Computed values

Compound, Space group, Theory, Result
BiReO4(TeO3), P21, r2SCAN, density 6.28 g/cm³; energy above competing phases -14 meV/atom; cohesive energy 4.66 eV/atom
CsCoBr3, P63/mmc, r2SCAN+rVV10, density 4.77 g/cm³